DFT results

DFT-HSE06 gives the Mn(V) defect in Hf1 N5 Ti3 V1 (R3m, #160) (1-in-4 replacement) a net spin moment of the cell of 10.13 μB and a largest spin moment on one atom of 4.171 μB. DFT-r2SCAN gives Ga substituting for Sn (next to 4 Ge) in Sn5Ge7Si4 (P3m1) (1 in 15) a lattice constant a of 4.132 Å, a lattice constant c of 27.43 Å, a mean distance from the doped site to its 4 nearest neighbours of 2.442 Å and a change in volume per atom of -1.377 %. N12 gives a neutral Ni-on-Co antisite (next to 4 Co, 2 Ir and 6 Ni) in IrCo6Ni5 (Cmmm) (36-atom cell) a density of states within about 0.4 eV of the Fermi level of 1.310 states/eV per atom, a spin polarisation near the Fermi level of -53.26 %, a net spin moment of the cell of 38.77 μB and a largest spin moment on one atom of 1.627 μB. optB86b-vdW gives KOsF6 (R-3) a largest spin moment on one atom of 2.178 μB. rVV10 gives Mo1 S1 Se3 W1 (Pmc21, #26) an electron effective mass of 0.72 electron masses. rVV10 predicts that the Br(S) defect (site 4 of 5) in Ga8 S5 Te3 (P1, #1) (1-in-10 replacement) has a lattice constant a of 3.898 Å, a lattice constant b of 6.743 Å, a lattice constant c of 16.61 Å, a mean distance from the doped site to its 3 nearest neighbours of 2.723 Å and a change in volume per atom of 1.891 %. DFT-HSE06 gives a neutral Au-on-Pd antisite (4-fold site) in La2Pd3AuAs4 (P-4m2) (30-atom cell) a density of states within about 0.4 eV of the Fermi level of 0.284 states/eV per atom. DFT-r2SCAN predicts that the In(Si) defect in γ-yttrium pyrosilicate (1-in-8 replacement) has a substitution energy of 7.84 eV. DFT-HSE06 gives the neutral Va(Sb) defect (site 2 of 5) in Al2 In3 Sb5 (Cm, #8) (30-atom supercell) a calculated gap between filled and empty levels of 0.000 eV. DFT-PBEsol gives the Pb(Si) defect in silica (SiO2) (I-42d, #122) (1-in-16 replacement) a calculated gap between filled and empty levels of 2.850 eV. PET-OMAD-S (machine-learned potential) predicts that SrCa2Zn2 (I4/mmm) has a volume of 30.3 Å³ per atom. DFT-r2SCAN predicts that the neutral Va(Mg) defect (next to 3 In, 1 Ir, 4 Mg and 3 Pd) in In2 Ir1 Mg4 Pd1 (P-6m2, #187) (32-atom supercell) has a density of states within about 0.4 eV of the Fermi level of 0.420 states/eV per atom.